Calculated properties

amorphous SiO2 with 4.1 OH/nm², band of the O-H stretch of hydrogen-bonded OH bonded to Si (one mode per cell) at the reacting site after the step O-H* + O-HfBr3* → (O)2HfBr2* + HBr (earlier: HfBr4 binds at O-H and loses Br as HBr), 1.5 nm² per periodic cell by rev-vdW-DF2 (remark: not checked against measurements; one small patch, and a learned potential made the glass; the product may have lower forms) -> IR intensity per cell with the field normal to the surface 1.1 km/mol
β-Si3N4(0001) with 6.0 NH2 and 6.0 NH per nm², band of the twist of NH2 bonded to Hf and Si (mixed with the rock of NH2 bonded to Hf and Si; the lower in wavenumber of 2 such; one mode per cell) at the reacting site after the step N-H* + N-Hf(NH2)3* → (N)2Hf(NH2)2* + NH3 (earlier: HfCl4 binds at N-H and loses Cl as HCl, then NH3 replaces the grafted group's Cl with NH2, releasing HCl (three times)), 1.5 nm² cell by rev-vdW-DF2 (remark: not checked against measurements; the product may have lower forms) -> IR intensity per cell with the field normal to the surface 37 km/mol
OH-terminated α-Al2O3(0001) with 5.1 terminal OH nm⁻² and 5.1 bridging OH nm⁻², band of the bend of OH bonded to three Al (mixed with the antisymmetric Al-O stretch of OH bonded to three Al; the lower in wavenumber of 2 such; 7 modes per cell), 1.4 nm² per periodic cell by PBEsol (remark: not checked against measurements; rough, from few k-points) -> IR band intensity per simulation cell (sum over both field directions parallel to the surface) 2400 km/mol
Ge(100)-(2×1), with one SH and one H on each dimer, and every SH on the same side of the row, band of the antisymmetric Hf-Cl stretch of Cl bonded to Hf (one mode per cell) at the reacting site after the step S-H* + HfCl4 → S-HfCl3* + HCl, 1.3 nm² cell by r2SCAN+rVV10 (remark: not checked against measurements; the product may have lower forms) -> IR intensity per cell with the field normal to the surface 2.1 km/mol
Si(111)–CH3 at 100% coverage of the Si atop sites, band of the antisymmetric deformation of CH3 bonded to Si (18 modes per cell), 1.2 nm² per periodic cell by PBEsol (remark: not checked against measurements) -> IR intensity per cell with the field normal to the surface 0.0 km/mol
W(110) with no preadsorbed species, band of the symmetric C-H stretch of CH3 bonded to C (one mode per cell) at the reacting site after the step EtSH → SEt* + H* (EtSH dissociates at a bond to H), 1.1 nm² per periodic cell by PBEsol (remark: not checked against measurements; the product may have lower forms) -> IR intensity per cell with the field normal to the surface 4.2 km/mol
amorphous InGaZnO4 with 6.9 OH/nm², band of the bend of OH bonded to Ga and Mo (one mode per cell) at the reacting site before the step O-MoO2Cl* + H2O → O-MoO2(OH)* + HCl (earlier: MoO2Cl2 binds at O-H and loses Cl as HCl), 1.2 nm² per periodic cell by PBEsol (remark: not checked against measurements; one small patch, and a learned potential made the glass; rough, from few k-points) -> IR band intensity per simulation cell (sum over both field directions parallel to the surface) 200 km/mol
Ru(0001) with no preadsorbed species, band of the bend of CH bonded to two C and Ru (the 6th highest in wavenumber of 7 such; 2 modes per cell) at the reacting site after the step aniline → NHPh* + H* (aniline dissociates at a bond to H), 1.0 nm² per periodic cell by r2SCAN+rVV10 (remark: not checked against measurements; the product may have lower forms) -> IR intensity per cell with the field normal to the surface 0.1 km/mol
hydroxylated m-HfO2(-111) surface (OH coverage: 2.3 nm⁻² terminal, 2.3 nm⁻² bridging), band of the symmetric Ru-C stretch of CH bonded to two C and Ru (mixed with the bend of OH bonded to Hf and Ru; one mode per cell) at the reacting site after the step O-H* + Ru(EtCp)(dmpd) → O-Ru(EtCp)* + Hdmpd (dmpd = 2,4-dimethylpentadienyl), 1.3 nm² per periodic cell by rev-vdW-DF2 (remark: not checked against measurements; the product may have lower forms) -> IR intensity per cell with the field normal to the surface 4.4 km/mol
clean MgO(100), band of the antisymmetric deformation of CH3 bonded to N (mixed with the antisymmetric deformation of CH3 bonded to Si; 4 modes per cell) at the reacting site after the step SiMe3(NMe2) → SiMe3* + NMe2*, 1.4 nm² per periodic cell by rev-vdW-DF2 (remark: not checked against measurements; the product may have lower forms) -> IR intensity per cell with the field normal to the surface 3.3 km/mol
Rh(111) with no preadsorbed species, band of the C-H stretch of CH3 bonded to two Rh (the higher in wavenumber of 2 such; one mode per cell) at the reacting site before the step Me* + H* → CH4 (earlier: CH4 dissociates at a bond to H), 1.0 nm² per periodic cell by rev-vdW-DF2 (remark: not checked against measurements) -> IR intensity per cell with the field normal to the surface 0.9 km/mol
bare Mo(110), band of the rock of CH3 bonded to N (the 2nd highest in wavenumber of 4 such; one mode per cell) at the reacting site before the step NMe2* → MeN=CH2* + H* (earlier: NMe2 is adsorbed alone), 1.1 nm² cell by r2SCAN+rVV10 (remark: not checked against measurements) -> IR intensity per cell with the field normal to the surface 0.0 km/mol
hydroxylated m-ZrO2(001) (7.5 μ-OH per nm²), band of the bend of OH bonded to two Zr (the 4th highest in wavenumber of 4 such; one mode per cell) at the reacting site after the step O-H* + MoO2Cl2 → O-MoO2Cl* + HCl, 1.1 nm² per periodic cell by PBEsol (remark: not checked against measurements; the product may have lower forms; less sure, as it couples to atoms that were held; rough, from few k-points) -> IR band intensity per simulation cell (sum over both field directions parallel to the surface) 270 km/mol
otherwise clean Si0.75Ge0.25(001)-2×1, band of the Si-Cl stretch of Cl bonded to Si (one mode per cell) at the reacting site before the step Cl* + H* → HCl(g) (at neighbouring atoms of two dimers in one row (Si-Cl and Si-H)), 2.4 nm² cell by PBEsol (remark: not checked against measurements; rough, from few k-points) -> IR band intensity per simulation cell (sum over both field directions parallel to the surface) 24 km/mol